| Formula | Space group | Theory | Formation energy referenced to the R3m phases of SnSiC₂ and GeSiC₂ [meV/atom] |
|---|---|---|---|
| monoclinic ordered Sn₀.₂₅Ge₀.₂₅Si₀.₅C | Pm, #6 | GGA-PBEsol | 19.53 |